First-principles data

crystal	system	method	remark	chain tilt with respect to the substrate normal [degrees]
bare Mo(110)	ordered monolayer of the alkyne C10H18 (R-C≡CH → RCC* + ½ H2, R = octyl), 4.77 molecules per nm², 1 per cell	rev-vdW-DF2	this kind of calculation missed its lab check; such tilts were far too large	36
pristine Cu(111)	ordered monolayer of the amine C18H39N (R-NH2 → RNH2*, R = octadecyl), 4.55 × 10¹⁴ molecules/cm², 1 per cell	rev-vdW-DF2	this kind of calculation missed its lab check; such tilts were far too large	38